Ce-doped o-ZrO2 (Pca2₁) at 12.5% of the cation sites, with the dopants layered in successive adjacent cation planes perpendicular to b, stress-free Zr28Ce4O64 supercell, uniform polarization switching through the Pbcm phase, oxygen passing through the cation planes
functional: r2SCAN+rVV10
remark: this method missed its lab check; real films switch at far lower fields
intrinsic coercive field from the path's steepest slope (forward): 12.6 MV/cm
intrinsic coercive field from the path's steepest slope (backward): 12.6 MV/cm

wurtzite Zn0.67Mg0.33O with Sr on 8.33% of the cation sites, stress-free, one quasi-random Zn28Mg16Sr4O48 cell, uniform polarization reversal through the layered hexagonal structure
functional: LDA
remark: the same calculation in r2SCAN+rVV10 missed its lab check; real films switch at far lower fields
intrinsic coercive field from the path's steepest slope (forward): 12.0 MV/cm
intrinsic coercive field from the path's steepest slope (backward): 13.2 MV/cm

HfO2 (polar orthorhombic, Pca2_1) with Ce on 12.5% of cation sites, dopants filling adjacent cation planes in turn, the planes perpendicular to the orthorhombic c axis of the polar phase, σ = 0, Hf28Ce4O64 cell, uniform +P → tetragonal → −P switching
functional: PBEsol
remark: the same calculation in r2SCAN+rVV10 missed its lab check; real films switch at far lower fields
intrinsic coercive field from the path's steepest slope (forward): 12.1 MV/cm
intrinsic coercive field from the path's steepest slope (backward): 12.0 MV/cm

ZrO2:Mg (Pca2₁, 3.12% cation-site substitution, 1.56% of O sites vacant for charge balance), film orientation (001), biaxial strain -1%, one Zr31MgO63 SQS, switching path: uniform, via Pbcm, oxygen through the cation planes
functional: r2SCAN
remark: the same calculation in r2SCAN+rVV10 missed its lab check; real films switch at far lower fields
intrinsic coercive field from the path's steepest slope (forward): 14.4 MV/cm
intrinsic coercive field from the path's steepest slope (backward): 14.4 MV/cm

GaN (wurtzite), Zn content 8.33% and Ta content 4.17% of cation sites, zero stress, single Ga42Zn4Ta2N48 SQS, homogeneous polarization switching via the nonpolar h-BN-like phase
functional: LDA
remark: the same calculation in r2SCAN+rVV10 missed its lab check; real films switch at far lower fields
intrinsic coercive field from the path's steepest slope (forward): 33.7 MV/cm
intrinsic coercive field from the path's steepest slope (backward): 34.7 MV/cm

polar orthorhombic (Pca21) Hf0.5Zr0.5O2 with Ti on 6.25% of the cation sites, film orientation (001), biaxial strain -3%, one Hf15Zr15Ti2O64 SQS, switching path: uniform, via Pbcm, oxygen through the cation planes
functional: LDA
remark: the same calculation in r2SCAN+rVV10 missed its lab check; real films switch at far lower fields
intrinsic coercive field from the path's steepest slope (forward): 20.3 MV/cm
intrinsic coercive field from the path's steepest slope (backward): 17.2 MV/cm

Hf0.5Zr0.5O2:Co (Pca2₁, 3.12% cation-site substitution, 1.56% of O sites vacant for charge balance), fully relaxed, one Zr16Hf15CoO63 SQS, uniform shift-across (SA) switching path through Pbcm, O passing through the cation planes
functional: PBEsol
remark: the same calculation in r2SCAN+rVV10 missed its lab check; real films switch at far lower fields
intrinsic coercive field from the path's steepest slope (forward): 15.6 MV/cm
intrinsic coercive field from the path's steepest slope (backward): 15.6 MV/cm

wurtzite-structure Al0.67Sc0.33N with 8.33% of its cation sites occupied by La, (0001) film, +3% biaxial strain, Al28Sc16La4N48 SQS cell, homogeneous polarization switching via the h-BN-like structure
functional: r2SCAN
remark: the same calculation in r2SCAN+rVV10 missed its lab check; real films switch at far lower fields
intrinsic coercive field from the path's steepest slope (forward): 16.6 MV/cm
intrinsic coercive field from the path's steepest slope (backward): 17.6 MV/cm